DFT results

orthorhombic Co₂Ni₂CuPd₃ in Pmm2; GGA-PBEsol; density of states within about 0.4 eV of the Fermi level: 1.177 states/eV per atom; spin polarisation near the Fermi level: -62.09 %; largest spin moment on one atom: 1.846 μB
orthorhombic Nb₅Si₃ in Fmmm; GGA-PBEsol; density of states within about 0.4 eV of the Fermi level: 0.415 states/eV per atom